First-principles data

clean GaN(0001) surface with gallium adatoms in a (2×2) arrangement, neutral Sb atom on N's site, 1.05 nm² slab cell | r2SCAN+rVV10 (remark: includes a rearrangement of the surface) | net Bader charge on the Sb atom, fourth atomic layer -0.76 e